{"formula": "YPdP", "sg": "F-43m", "xc": "hybrid DFT (HSE06)", "formation enthalpy [eV atom⁻¹]": -1.3}